Computed values

- alpha-quartz O2Si in P3221, S substitutional on O paired with a B substitutional on Si, charge 0, spin 1/2, about C1 symmetry, nucleus: S with 1 Si at 2.09 Å, part of the defect and with the most spin: HSE (remark: the isotropic part lacks core polarization) ³³S Fermi contact hyperfine coupling 9.98 MHz, anisotropic ³³S hyperfine parameter b (A∥ = a + 2b) 83.4 MHz